Computed values

Task: estimate the LAK on r2SCAN+rVV10 geometries result for 2H-MoTe<sub>2</sub> (P63/mmc) doped on the Mo site to V/(V + Mo) = 12.5% (1.6×10²¹ cm⁻³) (bulk layered compound, periodic impurities in the neutral charge state, lattice vectors from r2SCAN+rVV10 before doping, SOC off) (remark: not checked against measurements; its carriers are neither clearly free nor bound).
Answer: magnetic moment per dopant 0.93 μB, magnetic moment on V 0.78 μB and magnetic moment on V's neighbors -0.23 μB

Q: What does rev-vdW-DF2 give for atomic I on tetragonal-phase MoSi<sub>2</sub>(112), Si termination, precovered by 2.4 (CH<sub>3</sub>)<sub>3</sub>CN groups per nm² (surface cell area 1.65 nm²)?
A: The shortest bond from adsorbate I to surface Si is 2.67 Å.